First-principles data

- the reaction AlH(CH3)2* → Al(CH3)2* + H* on Al-terminated θ-CuAl2(001) precovered with 2.2 dmap per nm², 1.83 nm² cell, dmap: 1-dimethylamino-2-propoxide: rev-vdW-DF2 (remark: the surface itself rearranges) Al-H distance in the transition state (breaking bond) 2.30 Å, magnitude of the transition state's imaginary frequency (rigid slab) 130 cm-1, net Bader charge on the adsorbate in the transition state -1.06 e, zero-point correction to the forward barrier -0.08 eV
- reaction AlH2(N(CH3)3)* → AlH(N(CH3)3)* + H* on Al-terminated D023-ZrAl3(110): rev-vdW-DF2 Al-H distance in the transition state (breaking bond) 3.24 Å, magnitude of the transition state's imaginary frequency (rigid slab) 345 cm-1, net Bader charge on the adsorbate in the transition state -0.95 e, zero-point correction to the forward barrier -0.06 eV